Simulation summary

K2Mn2SbP (P4mm, No. 99) was studied in r2SCAN, averaged at 300 K, where its mean hole mass equals 0.65 mₑ.

Th4Ge3 (thorium germanide) (I-43d, No. 220) was studied in DFT (r2SCAN), where its volume equals 27.0 Å³/atom.

Li2SnSiS4 (Cm, No. 8) was studied in DFT (PBEsol), where its density equals 3.04 g/cm³.

Within r2SCAN+rVV10, RbRh2P2 (I4/mmm) is found to have a magnetic moment of 0.00 μB/atom.

LiNpO4 (lithium neptunium oxide) (R-3m, No. 166) was studied in hybrid DFT (HSE06), where its calculated band gap equals 2.39 eV.

CaZn2P2 (calcium zinc phosphide) (P-3m1, No. 164) was studied in GW (G0W0@r2SCAN), where its calculated band gap equals 1.77 eV.

Ni2BeGa intermetallic (Fm-3m, No. 225) was studied in DFT (r2SCAN), where its calculated band gap equals 0.00 eV.

Within r2SCAN+rVV10, Ba3In2UO9 (barium indium uranium oxide) (P-3m1, No. 164) is found to have a formation energy of -2.90 eV/atom.

LiB2O3F (R3, No. 146) was studied in DFT (r2SCAN), where its magnetic moment equals 0.00 μB/atom.

YTiNbO6 (yttrium titanium niobium oxide) (P2_1/c, No. 14) was studied in DFT (r2SCAN), where its electronic permittivity equals 5.34, its lowest optical vibration equals 75 cm⁻¹ and its highest vibration at Γ, with the longitudinal shift equals 864 cm⁻¹.

Within r2SCAN+rVV10, Th5SiSb3 (Cm, No. 8) is found to have a volume of 32.7 Å³/atom.

Mg2PdIn intermetallic (F-43m, No. 216) was studied in DFT (LDA), where its density equals 6.47 g/cm³ and its states at Fermi level equals 0.24 per eV per atom.